Computed values

According to ωB97M-V/SMD//B3LYP-D4 with 12 explicit outer waters, [Ru(C3H4N2)2(H2O)4]³⁺(aq) ⇌ [Ru(C3H4N2)2(OH)(H2O)3]²⁺(aq) + H⁺(aq) (ligand, in any protonation state: pyrazole) (remark: this method missed its lab check; the method's mean absolute error on like measurements is 1.6 log units) has a pKa at 25 °C of 0.5 and a standard Gibbs energy of reaction at 25 °C of 3.1 kJ/mol.